(2×1)-reconstructed Ge(100) surface with one Ge–OH and one Ge–H per dimer, all Ge–OH on the same side of the row, surface Ge atom (bonded to 4 Ge; 2.9 Å below the surface's top heavy atom; one of 8 alike)
functional: r2SCAN+rVV10
shortest Ge–Ge bond: 2.44 Å
longest Ge-Ge bond distance: 2.47 Å